Calculated properties

DFT (LDA) gives CoCO3 (R-3c) (remark: not the ground state) a maximum local spin moment of 2.538 μB. DFT-r2SCAN predicts that CoGe2Mg2O7 (P-421m, #113) has a maximum local spin moment of 2.650 μB. DFT-PBE predicts that ordered MnZr0.5Ti0.5O3 (R3, #146) has a maximum local spin moment of 4.287 μB. DFT-PBEsol gives BiFeLaO6Sc (R3, #146) (under uniaxial strain of -1.5% in the [0001] direction) (remark: not the ground state) a maximum local spin moment of 3.675 μB, an elastic strain energy of 0.997 meV/atom and a σ (uniaxial, tension positive) of -1.659 GPa. DFT-PBEsol predicts that CaMn2SbBi (P3m1) (-0.8% uniaxial strain along [11-20]) has a maximum local spin moment of 3.753 μB. DFT-HSE06 predicts that MnSnTa2O8 (C2/m) (spins alternating (110) planes) has a maximum local spin moment of 4.560 μB. DFT-PBEsol gives CMnNa3O7P (P21/m, #11) (under uniaxial strain of -1.6% in the [010] direction) a maximum local spin moment of 4.370 μB, an elastic strain energy of 0.954 meV/atom and a σ (uniaxial, tension positive) of -1.436 GPa. DFT (LDA) predicts that Mn2AsCl (P4mm) (+1.2% biaxial strain in the (001) plane) has a maximum local spin moment of 3.306 μB. PBE+U gives Ca2CrO9V2 (P21, #4) a maximum local spin moment of 1.070 μB. DFT-PBE predicts that CoMgO6Ti2 (R3, #146) (under uniaxial strain of +3.6% in the [1-100] direction, other dimensions fixed) has a maximum local spin moment of 2.499 μB and a σ (uniaxial, tension positive) of 10.03 GPa. vdW-DF-cx gives C2MnNiO6 (R-3, #148) (using the CoNiC2O6 cell parameters) a maximum local spin moment of 4.454 μB. DFT-PBEsol predicts that Co3MgO4 (Pm, #6) has a maximum local spin moment of 2.525 μB. DFT-r2SCAN predicts that AsNiO4Rb (R-3, #148) has a maximum local spin moment of 1.690 μB. DFT (LDA) gives CaO2RuSe (P4/mmm, #123) (15 GPa) (remark: doubtful) a maximum local spin moment of 0.000 μB. DFT-r2SCAN predicts that NiBi2VO6 (R3) has a maximum local spin moment of 1.650 μB. PBE+U gives K2NaO9V3 (Pm, #6) a maximum local spin moment of 0.000 μB.